Simulation summary

Ir(CF3C(O)CC(CF3)O)(CO)2/Ir(211) adsorption system | rev-vdW-DF2 (remark: some starts fell apart, so it may be short-lived) | shortest Ir(adsorbate)–Ir(surface) bond length 2.73 Å | shortest C–Ir bond length between adsorbate and surface 2.04 Å | shortest O–Ir bond length between adsorbate and surface 2.06 Å | longest Ir–C bond in the adsorbed species 2.12 Å | longest C–O bond in the adsorbed species 1.33 Å | max. C-C bond length (adsorbate) 1.54 Å
IrF2(ads) on IrAl(110) with Al/Ir termination | rev-vdW-DF2 | shortest Ir(adsorbate)–Ir(surface) bond length 2.60 Å | shortest Ir–Al bond length between adsorbate and surface 2.87 Å | shortest F–Al bond length between adsorbate and surface 1.85 Å | intramolecular Ir–F bond length of the adsorbed species 2.02 Å